Calculated properties

We ran r2SCAN on HSE06 geometries on Hf on Al's site next to Li on Al's site in wurtzite AlN (P63mc) (charge 0, spin 1/2, about C1 symmetry, nucleus: N with 4 Al at 1.88 to 1.90 Å, 2.91 Å from the atom with the most spin) (remark: the sign means little, as η is near 1) and found that its ¹⁴N nuclear quadrupole coupling constant is 0.13 MHz.